Simulation summary

crystal & symmetry & system & method & remark & ΔE_sub [eV] \\
\hline
Ba1 Cu2 O2 & I41/amd, #141 & Pb dopant on a Cu site, 1 of 12 replaced & r²SCAN+rVV10 & - & 1.1 \\
Cd1 P1 Sb1 Sn1 & P1, #1 & Bi dopant on a Sn site, 1 of 10 replaced & PET-OMat-S (machine-learned potential) & - & 1.0 \\
Cu (copper) & Fm-3m, #225 & substitutional As impurity, 1 of 27 replaced & PBEsol & doubtful & 0.2 \\
Sr1 Zn5 & P6/mmm, #191 & Zr dopant on a Sr site, 1 of 6 replaced & HSE06 & - & 0.6 \\
Pb7 S3 Se4 & Cm, #8 & Te dopant on a Se site (site 1 of 4), 1 of 12 replaced & PBEsol & - & 0.5 \\
Al1 Ga7 Se4 Te4 & P3m1, #156 & Ge dopant on a Ga site (site 5 of 7), 1 of 21 replaced & LDA & doubtful: it includes the strain energy of another functional's geometry & 1.2 \\
Ta6Co7 mu phase & - & Ni dopant on a Co site (6-fold site), 1 of 28 replaced & r²SCAN+rVV10 & - & -0.3 \\
chalcopyrite silver aluminium selenide & - & In dopant on an Al site, 1 of 10 replaced & BEEF-vdW & doubtful: it includes the strain energy of another functional's geometry & 0.9 \\
CdZnGeO4 & Imma & In substituting for Zn, 1 in 4 & PBEsol & doubtful & 0.5 \\
Cd1 Hg3 S1 Te3 & Amm2, #38 & Ag dopant on a Cd site, 1 of 4 replaced & r²SCAN & - & 1.3 \\
CrF5 (chromium pentafluoride) & C2/c, #15 & Cl dopant on a F site (site 2 of 3), 1 of 30 replaced & r²SCAN+rVV10 & doubtful & 2.0 \\
Nb4 Pt5 Sn5 & P1, #1 & Zn dopant on a Pt site (7-fold site), 1 of 10 replaced & SOGGA11 & doubtful: it includes the strain energy of another functional's geometry & 3.5 \\
Ga1 In3 Sb4 & Cm, #8 & Sn dopant on a Sb site (site 6 of 8), 1 of 24 replaced & HSE06 & - & 1.0 \\
beta-gallium telluride & - & Be dopant on a Ga site, 1 of 16 replaced & rVV10 & - & 0.6 \\
Cd3 Hg2 Se5 & Cm, #8 & Ag dopant on a Cd site (site 2 of 2), 1 of 9 replaced & SCAN+rVV10 & doubtful: it includes the strain energy of another functional's geometry & 1.7 \\
Al3 As6 B1 In2 & Cm, #8 & Si dopant on an In site (site 2 of 2), 1 of 6 replaced & r²SCAN & - & 1.0 \\
Ge7 V10 & P-31m, #162 & In dopant on a Ge site (12-fold site), 1 of 14 replaced & PET-OMAD-S (machine-learned potential) & - & 1.8 \\
Cu2ZnSiS4 & Pmn21 & O substituting for S (site 2 of 3), 1 in 16 & BLYP & doubtful: it includes the strain energy of another functional's geometry & -1.6 \\
rock-salt indium phosphide & Fm-3m, #225 & Ta dopant on an In site, 1 of 16 replaced & HSE06 & doubtful: it includes the strain energy of another functional's geometry & -1.0 \\
In9 Mg2 Sr3 & C2/m, #12 & Ag dopant on an In site (8-fold site), 1 of 18 replaced & HSE06 & - & -0.1 \\
thoreaulite (Ta2SnO6) & - & Pb dopant on a Sn site, 1 of 4 replaced & HSE06 & - & -0.2 \\
thortveitite-type Sc2Ge2O7 & C2/m & Cr substituting for Ge, 1 in 6 & PBEsol & - & -0.2 \\
Ag2 Al1 Se4 Te1 & P1, #1 & Si dopant on an Al site, 1 of 4 replaced & LDA & doubtful: it includes the strain energy of another functional's geometry & 0.8 \\
As1 B3 In3 P5 & P3m1, #156 & Cd dopant on an In site (site 2 of 3), 1 of 9 replaced & r²SCAN & - & 0.2 \\